Calculated properties

Within PBEsol on HSE06 geometries, the complex formed by a Hf-on-Al substitution and a C-on-N substitution (HfAl–CN) in AlN (charge +1, spin 1/2, about C3v symmetry, nucleus: Al with 4 N at 1.89 Å, 4.26 Å from the atom with the most spin, mean of 6 alike) (remark: the isotropic part lacks core polarization) is found to have a ²⁷Al isotropic hyperfine coupling constant of 0.00 MHz and a ²⁷Al dipolar hyperfine coupling b (A_∥ = a_iso + 2b) of 0.71 MHz.